At the r2SCAN+rVV10 level, a slab model of the antipolar orthorhombic Pbca Hf0.5Zr0.5O2 (210) surface (free-standing, 7 cation layers) (pristine surface, alternating planes of hafnium and zirconium, indexed using lattice parameters 10.0, 5.2 and 5.1 Å) (remark: not checked against measurements) shows a mean bond distance from O to its 2 nearest-neighbor cations at the surface where the vacuum level is higher of 2.00 Å, an average Bader charge of O bonded to 2 cations at the surface with the higher vacuum level of -1.27 e, a mean bond distance from O to its 3 nearest-neighbor cations at the surface where the vacuum level is higher of 2.16 Å and an average Bader charge of O bonded to 3 cations at the surface with the higher vacuum level of -1.32 e.
At the r2SCAN+rVV10 level, a free-standing ZrO2 slab (parent phase: polar orthorhombic Pca21, orientation: (101), cation layers: 8) (in-plane lattice biaxially strained by +1.5%, c is the polar axis, negative face decorated with H⁺ and positive face with OH⁻, each at 1 per 38 Å²) (remark: not checked against measurements) shows an average bond length d_avg of O coordinated to 2 metal atoms at the surface with negative polarization charge of 1.99 Å, a mean net atomic charge from Bader analysis for oxygen bonded to 2 cations on the face at the negative end of the polarisation of -1.25 e, an average bond length d_avg of O coordinated to 3 metal atoms at the surface with negative polarization charge of 2.17 Å, a mean net atomic charge from Bader analysis for oxygen bonded to 3 cations on the face at the negative end of the polarisation of -1.32 e, an avg. OH–cation bond length (CN 2, negative polar face) of 2.26 Å and a mean q_Bader of OH bound to 2 cations (P− surface) of -0.72 e.
At the r2SCAN+rVV10 level, a free-standing (011) film of 10 cation layers cut from polar orthorhombic (Pca21) HfO2 (polar axis c, bare) (remark: not checked against measurements; it may have no barrier to the lower form; only metastable) shows an average bond length d_avg of O coordinated to 2 metal atoms at the surface with positive polarization charge of 2.00 Å, a mean Bader partial charge on oxygen atoms bridging 2 cations at the face toward which the polarization points of -1.29 e, an average bond length d_avg of O coordinated to 3 metal atoms at the surface with positive polarization charge of 2.13 Å and a mean Bader partial charge on oxygen atoms bridging 3 cations at the face toward which the polarization points of -1.32 e.